Calculations on orthorhombic Rb3CoO2 [Pnma] with r²SCAN yield a ⟨V_Bader⟩(Rb) of 27.4 Å³, a ⟨V_Bader⟩(Co) of 28.3 Å³ and a ⟨V_Bader⟩(O) of 17.9 Å³.

Calculations on monoclinic Ba2CoSbO6 [C2/m] with r2SCAN+U yield a ⟨V_Bader⟩(Ba) of 22.1 Å³, a ⟨V_Bader⟩(Co) of 7.5 Å³, a ⟨V_Bader⟩(Sb) of 8.8 Å³ and a ⟨V_Bader⟩(O) of 12.9 Å³.

With r2SCAN+rVV10, we obtain for trigonal LaCeGeI2 [P3m1] a ⟨V_Bader⟩(La) of 24.1 Å³, a ⟨V_Bader⟩(Ce) of 23.3 Å³, a ⟨V_Bader⟩(Ge) of 37.5 Å³ and a ⟨V_Bader⟩(I) of 49.6 Å³.

Calculations on tetragonal LiCe5S8 [I-4] with r²SCAN yield a ⟨V_Bader⟩(Li) of 4.5 Å³, a ⟨V_Bader⟩(Ce) of 19.5 Å³ and a ⟨V_Bader⟩(S) of 27.3 Å³.

With r²SCAN, we obtain for monoclinic Nb2Mn3Ir [C2] a ⟨V_Bader⟩(Nb) of 15.5 Å³, a ⟨V_Bader⟩(Mn) of 12.6 Å³ and a ⟨V_Bader⟩(Ir) of 21.2 Å³.

Calculations on monoclinic Ra2EuBiO6 [C2/m] with r²SCAN yield a ⟨V_Bader⟩(Ra) of 26.8 Å³, a ⟨V_Bader⟩(Eu) of 14.4 Å³, a ⟨V_Bader⟩(Bi) of 12.2 Å³ and a ⟨V_Bader⟩(O) of 14.6 Å³.

With r2SCAN+rVV10, we obtain for monoclinic C6H8CoO4 [C2/c] a ⟨V_Bader⟩(Co) of 9.0 Å³, a ⟨V_Bader⟩(H) of 7.1 Å³, a ⟨V_Bader⟩(C) of 7.2 Å³ and a ⟨V_Bader⟩(O) of 14.0 Å³.

With r2SCAN+U, we obtain for rhombohedral Ba3NiO4 [R-3] a ⟨V_Bader⟩(Ba) of 23.7 Å³, a ⟨V_Bader⟩(Ni) of 14.6 Å³ and a ⟨V_Bader⟩(O) of 15.7 Å³.

With r2SCAN+rVV10, we obtain for tetragonal Cs2OsBr2Cl4 [I4/mmm] a ⟨V_Bader⟩(Cs) of 35.3 Å³, a ⟨V_Bader⟩(Os) of 14.3 Å³, a ⟨V_Bader⟩(Br) of 34.4 Å³ and a ⟨V_Bader⟩(Cl) of 29.6 Å³.

Calculations on Fr2CoCl5 [I4mm] with r2SCAN+U+rVV10 yield a ⟨V_Bader⟩(Fr) of 41.0 Å³, a ⟨V_Bader⟩(Co) of 10.8 Å³ and a ⟨V_Bader⟩(Cl) of 31.4 Å³.

With r²SCAN, we obtain for tetragonal FeRuAl2 [I4/mmm] a ⟨V_Bader⟩(Fe) of 14.9 Å³, a ⟨V_Bader⟩(Ru) of 25.5 Å³ and a ⟨V_Bader⟩(Al) of 6.0 Å³.

With r²SCAN, we obtain for tetragonal CrCo2Pt9 [P4/mmm] a ⟨V_Bader⟩(Cr) of 9.4 Å³, a ⟨V_Bader⟩(Co) of 9.8 Å³ and a ⟨V_Bader⟩(Pt) of 16.2 Å³.